According to DFT-HSE06, BiLaRbKSe4 (P2/m, no. 10) has a calculated VBM–CBM gap of 2.42 eV.